Simulation summary

We ran r²SCAN on the substitutional In-Pd pair (both on Cu sites) in cubic Cu (copper) [Fm-3m, No. 225] (108-site supercell, 2.63 Å apart, on lattice sites 2.53 Å apart, sharing 4 host neighbours) (remark: this method missed its lab check on indium's pairs in Cu and Ag) and found that its E_bind (> 0 attractive, < 0 repulsive) is 0.088 eV.